Simulation summary

## ordered HfSe$_{0.75}$S$_{1.25}$, nanosheet
PET-OMAD-S (machine-learned potential) results
remark: doubtful: the cell and its end members may not have kept one structure
energy of mixing from HfSe2 and HfS2 as such sheets: -0.641 meV/atom

## ordered HfSe$_{0.25}$S$_{1.75}$, nanosheet
TPSS results
remark: doubtful: it includes the strain energy of another functional's geometry
energy of mixing from HfSe2 and HfS2 as such sheets: 0.164 meV/atom